We ran HSE06 on Mg2Pd2Al (Immm) and found that its lowest optical phonon at the zone centre (negative if imaginary) is 74.02 cm⁻¹.

We ran HSE06 on RuNi4 (R-3m, No. 166) (remark: doubtful: the cell isn't fully relaxed) and found that its calculated band gap is 0.00 eV.

When BaMgPH (P63mc) is calculated with PBEsol+D3(BJ)+SOC, the volume is 21.5 Å³ per atom.

We ran PBEsol on Zr2Zn2Sn (Cmmm, No. 65) and found that its resistivity at 300 K is 40.0 μΩ cm.

When Ba2Nb2O7 (C2/m) (+3% uniaxial strain along [010]) is calculated with LDA, the volume is 19.4 Å³ per atom.

We ran r²SCAN+D3(BJ)-ATM on BaSr3SSe3 (Pmmm, No. 47) (remark: doubtful) and found that its mean electron mass is 0.40 electron masses.

When CaLa3Fe4C4 (I4mm, No. 107) is calculated with PET-OMat-S (machine-learned potential), the bulk modulus is 49 GPa.

We ran LDA on Ir2Ni (P-3m1, No. 164) (-2% uniaxial strain along [11-20]) and found that its net moment is 0.00 μB per atom.